Simulation summary

We ran r2SCAN+rVV10 on C18H10Br2N2O2S (C2/c) and found that its hole effective mass along a direction 8° from [101] is 2.4 m0, its hole eff. mass (b direction) is 2.6 m0 and its hole effective mass along a direction 8° from [10−1] is 33 m0.
We ran r2SCAN+rVV10 on CuSO4·H2O (P-1) and found that its hole effective mass along a direction 6° from [111] is 11 m0 and its hole effective mass along a direction 19° from [1−11] is 32 m0.